First-principles data

crystal & space group & system & theory & remark & effective mass of electrons [m_e] & experiment \\
\hline
LuMoN3 & Ama2 & - & DFT (PBEsol) & - & 1.00 & - \\
ZnGaNO & #29 & - & DFT (PBEsol) & - & 0.16 & - \\
W$_2$MoSe$_6$ & #187 & - & optB88-vdW & - & 0.83 & - \\
baria (BaO) & #221 & using the SrO cell parameters & hybrid DFT (HSE06) & - & 0.40 & unstrained BaO (phase not stated): electron mass 0.86 m_e (500 to 700 K, polaron, Hall mobility) \\
carbon dioxide-I & - & 1.5 GPa & LAK & - & 0.67 & - \\
tetragonal LiAlSe₂ (lithium aluminum diselenide) & I4̄2d, No. 122 & - & mBEEF & - & 0.42 & - \\
KNaTa$_2$O$_6$ & #38 & - & DFT (LDA) & doubtful & 0.39 & - \\
Te2Se & P63mc & +1.5% uniaxial strain along [0001] & rev-vdW-DF2 & - & 0.09 & - \\
TlHBr$_2$ & #140 & +4.5% shear deformation between [110] and [001] & DFT (LDA) & - & 0.31 & - \\
LuAlCl$_6$ & #5 & - & r2SCAN+D3(BJ) & - & 1.14 & - \\
monoclinic Ba$_2$BiTaO$_6$ & - & under uniaxial strain of -4.5% in the [010] direction, other dimensions fixed & GLLB-SC & - & 0.58 & - \\
AgAuSrO$_2$ & #15 & - & LAK & - & 0.87 & - \\
ordered MgSb$_{0.5}$As$_{1.5}$ & #36 & - & DFT (r2SCAN) & - & 0.39 & - \\
ordered Li$_3$As$_{0.5}$Sb$_{0.5}$ & #187 & - & DFT (r2SCAN) & - & 0.30 & - \\
Sr$_3$Bi$_2$Te$_6$ & #166 & - & TASK & - & 0.35 & - \\
H$_4$SnNCl$_3$ & #146 & using the H$_4$SnNBr$_3$ cell parameters & DFT (PBEsol) & - & 0.79 & - \\
Mg2V2O7 & P-1 & -3% biaxial strain in the (001) plane & r2SCAN+D3(BJ) & doubtful & 3.96 & - \\
cubic barium zirconium oxide & - & -3% (110) biaxial strain, out-of-plane dimension fixed & GLLB-SC & - & 0.54 & - \\
Mg$_2$CdZnTe$_4$ & #6 & - & AK13 & - & 0.24 & - \\
xenon (Xe) & #225 & - & MS2 & - & 0.47 & - \\
In$_3$Al$_3$P$_4$As$_2$ & #156 & +3% (0001) biaxial strain & hybrid DFT (HSE06) & - & 0.12 & - \\
C6H9N3S2 & P21 & - & r2SCAN-L & doubtful & 3.01 & - \\
CsBaHgBi & #216 & using the RbBaHgBi cell parameters & hybrid DFT (HSE06) & - & 0.17 & - \\
Bi3O4I & P4/mmm & - & hybrid DFT (HSE06) & - & 0.23 & - \\